{"formula": "amorphous In-Zn mixed oxide with a molar In-to-Zn ratio of 5:1", "case": "O atom (bonded to 2 In and 1 Zn; 3.18 Å from the defect) at an O vacancy (charge +2; the missing O was bonded to 3 In; nearest metals In at 2.3 Å, In at 2.5 Å, In at 3.2 Å, In at 3.6 Å and In at 3.7 Å)", "xc": "HSE06 on r2SCAN geometries", "remark": "such values missed their lab check; a learned potential made the glass; includes a lasting rearrangement of the glass", "¹⁷O quadrupolar coupling constant C_Q [MHz]": 3.80}
{"formula": "amorphous In-Ga-Zn oxide (In:Ga:Zn = 1:4:1)", "case": "O atom (bonded to 2 Ga and 1 Zn at 1.82 to 1.93 Å), defect-free, quenched sample 6", "xc": "HSE06 on r2SCAN geometries", "remark": "such values missed their lab check; a learned potential made the glass", "¹⁷O quadrupolar coupling constant C_Q [MHz]": 6.15}
{"formula": "amorphous InGaZnO4 (cooled at 3 K/ps)", "case": "O atom (bonded to 3 In and 1 Zn; 3.21 Å from the defect) at an O vacancy (charge 0; the missing O was bonded to 1 In, 1 Ga and 1 Zn; nearest metals Ga at 1.6 Å, Zn at 1.6 Å, In at 1.9 Å, Ga at 3.5 Å and Ga at 3.6 Å)", "xc": "HSE06 on r2SCAN geometries", "remark": "such values missed their lab check; a learned potential made the glass", "¹⁷O quadrupolar coupling constant C_Q [MHz]": 2.75}